Calculated properties

With r²SCAN+U+rVV10, we obtain for SrMn₂O₄ in P-1 a largest site-resolved magnetic moment of 3.34 Bohr magnetons, a magnetisation μ0M of 0.00 T and an energy of the lowest non-ferromagnetic order relative to the ferromagnetic state of -52 meV per magnetic atom.

With r2SCAN, we obtain for MgTiB in P63/mmc (no spin) a bulk modulus of 100 GPa.

Calculations on RbICl in P4₂/m with PBE yield a net magnetic moment μ of 0.00 μB per atom.

Calculations on CsCdAs in Cmcm with r²SCAN+rVV10 yield a mass per unit volume of 4.64 g/cm³, a formation energy ΔEcp relative to the most competing phases of 159 meV per atom and a cohesive energy (E_coh) of 2.13 eV/atom.

With G₀W₀@r²SCAN, we obtain for AgGaP₂Se₆ in P-31c (start: r²SCAN) a smallest vertical quasi-particle gap at the G₀W₀ level with an r²SCAN reference of 1.49 eV and a r2SCAN-based G0W0 direct–fundamental gap difference of 0.06 eV. Experimentally, AgGaP2Se6 (α, orthorhombic, Pbca) has a band gap of 2.6 eV.

With r2SCAN, we obtain for RbNaBe2F6 in I4/mmm a calculated E_gap of 7.31 eV.

With HSE06, we obtain for VCl₅ in C2/m a calculated Eg (direct) of 2.07 eV.

With r2SCAN, we obtain for VFe in Cmmm a net magnetic moment μ of 0.71 μB per atom. In experiments on VFe (CuZn type, Pm-3m), the saturation moment per atom is 0.49 μB (0 K, ordered state).